crystal & space group & case & experiment & method & result \\
\hline
C3H4I2O2 & P21/c & - & - & DFT-LDA & average electron effective mass 3.25 m₀ \\
β-gallium monoselenide & P63/mmc & +0.5% uniaxial strain along [0001] & unstrained GaSe (phase not stated): refractive index = 3 (at 514 nm) & rev-vdW-DF2 & strong optical absorption onset E_onset at 10 μm⁻¹ 2.655 eV; reflectance R at λ = 589 nm 30.32 %; index of refraction at 589 nm 3.442; 589 nm extinction coefficient 0.167; index of refraction at 193 nm 2.099; 193 nm extinction coefficient 2.536 \\
Sr2Ca2Sb2Se & I4/mmm & - & - & WC & heat of formation -1.3 eV atom⁻¹ \\
K3MgZn2Sb3O12 & C2 & - & - & HSE & theoretical band-gap energy 4.0 eV \\